We ran DD-PBE0 on HSE06 geometries on vanadium at the B position in boron nitride (F-43m) (charge +1, spin 1/2, about D2d symmetry, nucleus: B with 4 N at 1.54 to 1.57 Å, 2.62 Å from the atom with the most spin, mean of 4 alike) and found that its a_iso(¹¹B) is -0.10 MHz, its A_dip(¹¹B) (A∥ = A_iso + 2A_dip) is 1.29 MHz, its CQ(¹¹B) is 0.58 MHz and its spin-up minus spin-down electron count in the atom's Voronoi cell is 0.000 electrons.